Crystal, Symmetry, System, Functional, Result
Ga6PSb5, P3m1, -, r2SCAN, a-axis lattice constant 4.246 Å; cell length c 21.03 Å
GaCuMn (11-20) surface, P-6m2, t_film = 10.2 Å, AM05, magnetization M 1.05 μB/atom